Computed values

Na5HCl3F (space group Cm) / PBEsol / enthalpy of mixing ΔH_mix from the C2/m end members Na₅HF₄ and Na₅HCl₄: 30.95 meV atom⁻¹
NiOsAl4B4 (space group P4/m) / LDA (remark: doubtful: it includes the strain energy of another functional's geometry) / enthalpy of mixing ΔH_mix from the P4/mbm end members NiAl₂B₂ and OsAl₂B₂: -2.307 meV atom⁻¹
monoclinic Pb₃Sn₂HgTe₆ (space group #6), point defect P_Te (next to 5 Pb and 1 Sn), 1 in 12 / HSE06 (remark: doubtful: the cells may differ in a second way, such as a distortion that only some of them made, so their differences needn't come from the stated change) / N(E) within ~0.4 eV of EF: 0.241 states/eV per atom
YGa3Al2 (space group P-3m1), (11-20) surface, 11.3 Å film / r2SCAN / work function φ: 4.10 eV
tetragonal Cd₂OS (space group #122) / r2SCAN / stiffness matrix element C44: 29.36 GPa / isotropic Poisson ratio (VRH): 0.405 / polycrystalline P-wave velocity: 4.314 km/s / transverse elastic wave velocity in the polycrystal: 1.726 km/s / Debye temperature (elastic): 212.8 K
Sr5Se4Te (space group I4/m), Sb substituting for Se, 1 in 16 / optB88-vdW (remark: doubtful: it includes the strain energy of another functional's geometry) / substitutional energy: 3.39 eV
tetragonal BaFe₂Si₂(101) slab (space group #139), 15.2 Å film / r2SCAN (remark: doubtful: the cells may be in different spin or electronic states, so their differences needn't come from the stated change) / mean distance to the closest neighbouring atom: 2.481 Å / shortest interatomic distance: 2.248 Å
tetragonal TaNbWMo(110) slab (space group #99), 4.5 Å film / r2SCAN / mean distance to the closest neighbouring atom: 2.649 Å / slab thickness d between the centres of the outermost atoms: 2.195 Å / shortest interatomic distance: 2.640 Å
tetragonal LaBiO₂Te(100) slab (space group #107), 4.0 Å film / r2SCAN+D4 / IP: 4.59 eV
TeBr4 (space group C2/c), neutral Br vacancy (1-fold site), 30-atom cell, Te-rich / PET-OMat-S+D3(BJ) (machine-learned potential) / E_form: 0.70 eV
NbAu2 (space group P6/mmm), Co substituting for Nb, 1 in 9 / r2SCAN (remark: doubtful) / net spin magnetisation per cell: 2.608 μ_B
tetragonal TaNi₉Sb₂ (space group #123), point defect V_Ni⁰ (site 3 of 4), 48-atom cell / PBEsol / N(E) within ~0.4 eV of EF: 0.645 states/eV per atom
SrCuGe (space group I41md), (110) surface, 12.1 Å film / optB88-vdW / calculated band gap: 0.00 eV
triclinic SrAg₉Zn₃ (space group #2), point defect V_Ag⁰ (12-fold site), 26-atom cell / r2SCAN / average outward displacement of the defect's nearest neighbors: -0.043 Å / largest host-atom relaxation distance: 0.130 Å
InSbGeTe₄, point defect Cd_In in a sheet, 1 in 4 / r2SCAN (remark: doubtful) / work function φ: 4.97 eV
orthorhombic In₂Ga₃As₂Sb₃(100) slab (space group #44), 4.3 Å film / HSE06 / calculated minimum direct band gap: 1.200 eV
monoclinic RhIr₂Te₆ (space group #12), point defect Sb_Ir, 1 in 12 / r2SCAN / N(E) within ~0.4 eV of EF: 0.314 states/eV per atom
MoNiB2, (001) film, about 13 Å thick (on the ordered crystal's own axes), with Ir for the outermost Ni / HSE06 / work function φ: 4.76 eV
Zn3SeTe2 (space group Cc) / GAM / hole effective mass (harmonic mean over directions): 0.254 m_e
ilmenite-type ZnSiO3 (space group R-3), (11-20) surface, 7.1 Å film / HSE06 / calculated band gap: 4.70 eV
monoclinic Li₃Ba₂TaN₄(001) slab (space group #15), 14.4 Å film / r2SCAN / calculated band gap: 1.94 eV
orthorhombic Ta₂Ni₅ (space group #72) / r2SCAN / calculated band gap: 0.00 eV
monoclinic SrTiO₃(100) slab (space group #11), 21.5 Å film / PBEsol / E_vac − E_CBM: 2.19 eV; vs measured: SrTiO3 (Pm-3m): electron affinity = 3.9 eV
BaZn2Ga5 (space group Immm) / PET-MAD-S 1.6 (machine-learned potential) / Debye temperature (elastic): 232.5 K
CsHS2O7 (space group P-1), (001) surface, 8.6 Å film / PBEsol / IP: 7.11 eV
cubic TiPdZnAl(110) slab (space group #216), 8.7 Å film / optB86b-vdW / N(E) within ~0.2 eV of EF: 0.500 states/eV per atom
orthorhombic Nb₈AsP₇ (space group #38), point defect Se_P (site 4 of 5), 1 in 14 / r2SCAN+rVV10 / N(E) within ~0.4 eV of EF: 0.270 states/eV per atom
tetragonal MnRu₅Al₄ (space group #123) / PBEsol / N(E) within ~0.4 eV of EF: 0.705 states/eV per atom / spin polarization near the Fermi level: 19.87 % / highest spin magnetic moment among all atomic sites: 2.527 μ_B
monoclinic Ba₂V₃O₉ (space group #4), point defect Sr_Ba (10-fold site), 1 in 4 / AM05 (remark: doubtful: it includes the strain energy of another functional's geometry) / substitutional energy: 0.16 eV
CuMoO₄-III (space group #2) / PBEsol (remark: not the ground state) / N(E) within ~0.4 eV of EF: 0.228 states/eV per atom / spin polarization near the Fermi level: -15.15 % / highest spin magnetic moment among all atomic sites: 0.540 μ_B
Re2SSe3 (space group P-1), Sb substituting for Se (site 2 of 3), 1 in 18 / r2SCAN+D3(BJ) / cell length a: 6.587 Å / cell parameter along the b axis: 6.567 Å / c: 6.765 Å / average bond length at the dopant site (3 nearest neighbors): 2.742 Å / relative change in mean atomic volume: 0.361 %
CrIrGa2 (space group Fm-3m), Al substituting for Ga, 1 in 16 / r2SCAN / substitutional energy: -0.66 eV